Task: estimate the r²SCAN+rVV10 result for COS adsorbed on the clean Si-Co-Si-terminated CoSi2(111) surface (coverage 0.91 per nm², reacted: split into CO (on Co) and S (on Co and Si), 1 S-C bond opened) (remark: not checked against measurements; other products may be lower).
Answer: ΔE_ads, reactive, from the gas phase (exothermic < 0) -2.66 eV

Task: estimate the r²SCAN+rVV10 result for HCHO adsorbed on bare TiN(100) (coverage 0.86 per nm², intact).
Answer: shortest bond from adsorbate C to surface Ti 2.24 Å, shortest bond from adsorbate O to surface Ti 1.82 Å, largest change in carbon-oxygen bond length on adsorption 0.229 Å and largest change in carbon-hydrogen bond length on adsorption -0.008 Å

Task: estimate the scalar-relativistic Hartree-Fock result for the isolated neutral Ar–Cs diatomic system (lowest electronic state found, relative to the separate atoms) (remark: not checked against measurements).
Answer: interaction energy at a separation of 2 Å 9.320 eV, interaction energy at a separation of 2.2 Å 5.152 eV, interaction energy at a separation of 2.4 Å 2.818 eV, interaction energy at a separation of 2.6 Å 1.537 eV, interaction energy at a separation of 2.8 Å 0.847 eV and interaction energy at a separation of 3 Å 0.481 eV

Task: estimate the transition-state theory on r²SCAN+rVV10 result for the reaction [C4H9S]* + HfCl4 → Cl* + [C4H9S]HfCl3 at a full inhibitor layer of butanethiol (bound by BuSH + OH* → C4H9S* + H2O; 5.6 per nm²) on Cu2O(100) with a bridging OH density of 5.6 nm⁻², as a model of the native oxide on Cu (1.43 nm² cell, gas at 10 Pa) (remark: not checked against measurements; from a constrained structure, not a true saddle; with estimated vibrations).
Answer: activation energy of the reaction from the adsorbed state, from the local Arrhenius slope at 250 °C 3.48 eV, log₁₀ of the Arrhenius prefactor for the surface reaction starting from the adsorbed state, in s⁻¹, at 250 °C 12.5, log10(k/s⁻¹) from the adsorbed state at 250 °C -21.0 and log10 of the probability of reaction per gas-surface collision at 250 °C -35.3

Task: estimate the r²SCAN+rVV10 result for the reaction O-[C4H12NSi]* + Mo(NMe2)4 → O-Mo(NMe2)3* + [C4H12NSi]NMe2 (Mo(NMe2)4 = tetrakis(dimethylamido)molybdenum) at a full inhibitor layer of bis(dimethylamino)dimethylsilane (bound by SiMe2(NMe2)2 + H* → SiC4H12N* + C2H7N; 1.8 per nm²), less one molecule per cell, on OH-terminated amorphous Al2O3 (7.2 OH nm⁻²) (1.11 nm² cell) (remark: not checked against measurements; from a constrained structure, not a true saddle; its electronic state is in doubt; one patch of a glass that a learned potential made; the slab has a lower form; the true top may be higher).
Answer: reaction barrier from the adsorbed state 2.50 eV

Q: What does r²SCAN+rVV10 give for an isolated slab with 8 metal-atom layers built from bulk non-polar Pbcn ZrO2 in the (011) orientation (indexed on a 5.0 × 5.6 × 5.2 Å cell, with 3 H2O taken up on each face per 38 Å² cell) (remark: not checked against measurements; the Pbcn crystal isn't quite a minimum; sensitive to the arrangement of H; the k-mesh can miss a band edge)?
A: The ionization potential (IP) at the face with the higher vacuum level is 6.65 eV, the IE (lower-E_vac face) is 6.12 eV, the electron affinity of the surface with the higher vacuum level is 1.94 eV, the electron affinity of the surface with the lower vacuum level is 1.41 eV and the calculated bandgap (counting any surface states) is 4.71 eV.

Task: estimate the RPBE + transition-state theory with r²SCAN vibrations result for PtAl2 (platinum dialuminide) (Fm-3m, no. 225) (0.2 at.% excess Pt) (remark: the same calculation in r2SCAN missed its lab check on diffusion in compounds; a lower path may exist).
Answer: activation energy for net-transport (not tracer) diffusion of Al at 300 °C 2.03 eV, log₁₀ of the Al diffusivity for net mass transport (not the tracer diffusivity) in cm²/s at 100 °C -28.0, log₁₀ of the Al diffusivity for net mass transport (not the tracer diffusivity) in cm²/s at 300 °C -18.4 and log₁₀ of the Al diffusivity for net mass transport (not the tracer diffusivity) in cm²/s at 400 °C -15.8

Q: What does ωB97M-V//r²SCAN+rVV10 give for HF/m-HfO2(-111), hydroxylated (terminal OH: 2.3 nm⁻², bridging OH: 2.3 nm⁻², H2O: 2.3 nm⁻²) (coverage 0.76 per nm², intact) (remark: not checked against measurements; at best metastable, as a reacted form is lower in r2SCAN+rVV10)?
A: The adsorbate binding energy Eb (more negative = stronger binding) is -0.71 eV.

Q: What does r²SCAN-D4//ωB97X-D3(BJ) give for the gas-phase dissociative ionization e⁻ + Al(C5Me5)Me2 → Al(C5Me5)Me + CH3⁺ + 2 e⁻ (remark: not checked against measurements)?
A: The thermochemical threshold at 0 K is 13.15 eV.

Q: What does HISS give for the •Si≡Si3 defect near the Si2N2O/Si(001) interface (1.0 Å into the Si from interface 2, total charge +1, reaction: Si-H + H on an anion → bare Si + H2) (remark: one path at one site in one model; the H2 is bound to the site; the same calculation in HSE06 missed its lab check)?
A: The forward activation energy is 0.93 eV, the reverse barrier is 0.24 eV and the reaction energy, ΔE is 0.70 eV.

Task: estimate the detailed balance with unit sticking on r²SCAN+rVV10//rev-vdW-DF2 result for SiH2Cl2 adsorbed on Mo(321) (remark: the same calculation in rev-vdW-DF2 missed its lab check on binding energies; some starts fell apart, so it may be short-lived).
Answer: log10(k_des/s⁻¹) at 200 °C 6.3, log10(k_des/s⁻¹) at 300 °C 7.9 and log10(k_des/s⁻¹) at 400 °C 9.1

Q: What does r²SCAN+rVV10 give for the etch step (*O)SiF3 + MeOH(g) → *OH + SiF3(OCH3)(g) (MeOH breaking the last Si-O back bond; once the site has reacted with 2 HF) on (101)-oriented α-cristobalite SiO2 with 4.9 single surface silanol groups per square nanometer (1.63 nm² cell)?
A: The d(O–H) of the new bond in the product is 0.96 Å.

Q: What does HISS + transition-state theory with r²SCAN prefactors give for O-site vacancy in an amorphous InGaZnO4 model cooled at 270 K/ps (168-atom sample no. 5) (remark: a learned potential made the glass; not checked against measurements; the highest saddle's energy is only estimated; corrected for the glass's own relaxation; a lower path may be missing)?
A: The activation energy of diffusion for the defect in the +2 charge state, 100–400 °C is 0.89 eV and the log10 of the pre-exponential factor of the diffusion coefficient in cm²/s, q = +2, from 100 to 400 °C is -2.5.

Q: What does RPBE on r²SCAN+rVV10 geometries give for lone W atom on a substrate-free pristine GaSe single layer (remark: not checked against measurements; the top is a crossing of two electronic states; a trap on the path costs more to leave)?
A: The activation energy for penetration of the sheet from the site where it lands is 0.34 eV.

Q: What does PBE0-D3(BJ)//ωB97X-D3(BJ) give for the gas-phase ion-pair formation e⁻ + MoCl5(NH2) → MoCl5⁻ + NH2⁺ + e⁻ (remark: not checked against measurements)?
A: The thermochemical threshold at 0 K is 8.38 eV.

Task: estimate the r²SCAN-D4//ωB97X-D3(BJ) result for H-atom loss on electron ionization of gaseous SnH2 (products: SnH⁺ + H + 2 e⁻) (remark: not checked against measurements).
Answer: thermochemical threshold at 0 K 9.99 eV

Q: What does r2SCAN meta-GGA give for the point defect Sn_i in zincite (zinc oxide) (in the lowest form on its migration path) (remark: a rival form or path lies close; not checked against measurements)?
A: The relaxation volume (charge state +2, electron reservoir at the VBM) is 28.8 Å^3 and the relaxation volume in charge state +2 with the Fermi level at the conduction band minimum is 32.1 Å^3.

Q: What does PBEsol ΔSCF on r²SCAN+rVV10 geometries give for a C atom (bonded to 3 H and C; one of 3 alike) of intact adsorbed tBuOH on (2×2)-O/Ru(0001) (0.25 ML, hcp hollow) (coverage 0.99 per nm²) (remark: not checked against measurements; the hole is probably overscreened in this small cell)?
A: The core-level C 1s binding-energy shift (relative to C bonded to 3 H and C in gaseous tBuOH, after adding the adsorbate-free surface's work function) is -0.52 eV.

Q: What does RPBE give for atomic H adsorbed on bare NiAl(110) (coverage 1.08 per nm²) (remark: the same calculation in r2SCAN+rVV10 missed its lab check)?
A: The adsorbate binding energy Eb (more negative = stronger binding) is -2.48 eV and the E_ads (vs. ½ H2) is -0.19 eV.

Task: estimate the HSE06+rVV10 on r²SCAN+rVV10 geometries result for one Sb atom on free-standing pristine monolayer 1H-MoTe2 (remark: not checked against measurements).
Answer: activation energy for penetration of the sheet from the site where it lands 2.40 eV

Q: What does r²SCAN on PBEsol geometries give for Rh lattice sites left vacant at random in RhSi (rhodium silicide) (Pnma, no. 62) (3.0 per 100 lattice sites, or 6% of the Rh sites)?
A: The electronic density of states at the Fermi energy, N(EF) is 0.30 states/(eV atom).

Task: estimate the RPBE on r²SCAN geometries result for the recoil ejection of SiCl from the surface of Si(111), with one Cl on each top Si atom (kick 25° from the outward normal at a random open azimuth to the group SiCl as a whole, which has 3 Si-Si bonds to the surface and whose Si lies 2.06 Å below the highest atom, 1.15 nm² cell at 0 K) (remark: the same calculation in r2SCAN missed its lab check on differences between elements' cohesive energies).
Answer: unrelaxed removal energy of neutral SiCl (all atoms fixed) 5.08 eV

Task: estimate the transition-state theory on HSE06-D3(BJ)//r²SCAN+rVV10 result for the reaction Cl* + H* → HCl(g) (recombinative desorption) at the two atoms of one dimer (Ge-Cl and Ge-H) on otherwise H-covered Ge(001)-2×1 at ε∥ = −3.0% (2.41 nm² cell) (remark: r2SCAN+rVV10 missed its lab check on barriers; the products lie above the transition state).
Answer: lg(k/s⁻¹) at 300 °C -2.2, lg(k/s⁻¹) at 400 °C 0.1 and lg(k/s⁻¹) at 500 °C 1.8

Q: What does PBEsol (partly with r²SCAN force constants) + T-matrix and Boltzmann transport give for the point defect Sb_Ga in β-gallium oxide (octahedral Ga site, neutral, 1e20 defects/cm³, averaged over directions) (remark: the same calculation in r2SCAN missed its lab check)?
A: The κL (300 K, defect mass perturbation only) is 16.2 W m-1 K-1 and the LTC at room temperature with the defect modelled solely by changes in interatomic force constants is 13.1 W m-1 K-1.